Compound; Symmetry; Case; Functional; Remark; Result
(01-12) surface of α-AlF3 at its hexacoordinate site; -; "ligand transfer F* + SiCl4 → Cl* + SiFCl3, which hands Cl to a top Al atom (originally bonded to 6 F; already with 1 Cl in place of as many F), 1.92 nm² cell"; RPBE//r2SCAN+rVV10; not checked against measurements; "reactant adsorption energy before reaction (negative means binding) 0.33 eV; reaction energy from the separated reactants to the adsorbed products, before desorption 1.21 eV; ΔE (separated reactants → separated products, most stable surface structure found) 0.70 eV"
bare Ru(0001); -; "reaction CoCp(CO)2 → Co(C5H5)(CO)* + CO* (CoCp(CO)2 = dicarbonyl(cyclopentadienyl)cobalt) at a full inhibitor layer of acetylacetone (enol) (bound by Hacac → C5H7O2* + ½ H2; 2.5 per nm²), 1.57 nm² cell, gas at 10 Pa"; transition-state theory on optB88-vdW//r2SCAN+rVV10; "not checked against measurements; from a constrained structure, not a true saddle; its electronic state is in doubt; the inhibitors move aside, over an unknown barrier; the top may be a constrained point on the way into the layer; with estimated vibrations"; base-10 logarithm of the unimolecular rate constant from the adsorbed state in s⁻¹ at 250 °C 3.7
reaction [MoO2(OH)2(H2O)] + C6H6O3 ⇌ [MoO2(C6H5O3)(OH)(H2O)] + H2O in aqueous solution; -; ligand, in any protonation state: maltolate; DLPNO-CCSD(T)/CBS//B3LYP-D4 plus ωB97M-V/SMD solvation with no outer waters; not checked against measurements, and ωB97M-V/SMD's mean absolute error on binding constants is 8.1 log units; log10 equilibrium constant (25 °C) 7.2
SnCl4 + N2H4 → Sn(NH2NH)Cl3 + HCl (gas-phase protonolysis); -; -; PBE0-D3(BJ)//ωB97X-D3(BJ); "the same calculation in ωB97M-V missed its lab check on activation energies; the saddle lies below the separated products"; ΔH‡(298 K) relative to separated reactants on the singlet surface 40.6 kJ/mol
Co(0001) (clean surface); -; acetic acid adsorbed, 0.84 nm² cell, gas at 10 Pa; transition-state theory on optB88-vdW//r2SCAN+rVV10; not checked against measurements; common logarithm of the fraction of sites occupied by the intact molecule at equilibrium at 250 °C, disregarding reactions -5.3
SiO2 (amorphous, dried, strained exposed Si, 1.4 free OH/nm²); -; B2H6 adsorbed, 1.45 nm² cell; ωB97M-V//r2SCAN+rVV10; "not checked against measurements; one patch of a glass that a learned potential made; the slab has a lower form"; molecular adsorption energy (negative if bound) -0.41 eV
diamond cubic Si; Fd-3m; Cd on Si's site, charge -1, spin 1/2, about Cs symmetry, nucleus: Si with 4 Si at 2.36 Å, 5.84 Å from the atom with the most spin, mean of 2 alike; DD-PBE0 on HSE06 geometries; sensitive to the k-mesh; Voronoi spin population of the atom 0.014 electrons
In2O3 in the amorphous phase; -; "O atom (of a hydroxyl; neighbours In at 2.23 Å (which has 6 O), In at 2.26 Å (6 O), In at 2.29 Å (6 O); H at 0.973 Å; 0.97 Å from the defect) at interstitial H (charge -1; as a hydroxyl; nearest metals In at 2.7 Å, In at 2.9 Å, In at 2.9 Å, In at 3.0 Å and In at 3.2 Å)"; r²SCAN; "such values missed their lab check; a learned potential made the glass; the structure isn't a minimum in HSE06; it may ionize in a larger cell; metals trap two of the electrons, and in HSE06 such forms are almost never as stable as charge +1; includes a lasting rearrangement of the glass"; "¹⁷O quadrupole coupling C_Q (eQV_zz/h) -5.67 MHz; ηQ 0.05"
β-phase Ga2O3 (C2/m) at a doping level of 3.2×10²¹ cm⁻³ (Sb substituting for 8.33% of the Ga atoms); -; periodic array of neutral dopants, site beside 6 O, at the undoped r2SCAN lattice, a competing form, moved to the site beside 4 O, site symmetry 1; r²SCAN; not checked against measurements; "energy relative to the preferred form with site symmetry m 0.45 eV; mean radius R1 of the first coordination shell of Sb 2.063 Å; minimum nearest-neighbour distance of Sb 1.996 Å; largest distance from Sb to a nearest neighbor 2.165 Å; Sb offset from the regular lattice position 0.36 Å"
aqueous cleavage of the Si-O bond of Si(C3H7)(OH)2-OSiH3 (a cluster model of a low-k film or a silane's monolayer) by HF with H3O⁺; -; 3 further explicit waters, etchant at 1 mol/L, its parts already together, associative path; ωB97M-V/SMD//B3LYP-D4; this method missed its lab check; electronic energy of the product complex relative to the isolated reactants -62.4 kJ/mol
free-standing (110) slab of monoclinic (P21/c) ZrO2 with 8 cation layers; -; in-plane lattice relaxed, with areas as cut, bare; PBEsol on r2SCAN+rVV10 geometries; not checked against measurements; "surface energy γ (mean of both faces) 1.34 J m⁻²; energy measured from that of the bulk P21/c monoclinic structure 403.4 meV per cation; absolute vacuum-level difference between the two surfaces 0.00 eV"
amorphous InGaZnO4; -; "O atom (bonded to 1 In, 1 Ga and 1 Zn; 2.65 Å from the defect) at an O vacancy holding two H (charge 0; as two H on metals; the missing O was bonded to 2 Ga and 1 Zn; nearest metals Ga at 1.9 Å, Zn at 2.1 Å, Ga at 2.5 Å, Ga at 3.1 Å and Zn at 3.4 Å)"; r²SCAN; "such values missed their lab check; a learned potential made the glass"; "¹⁷O quadrupole coupling C_Q (eQV_zz/h) 4.88 MHz; ηQ 0.15"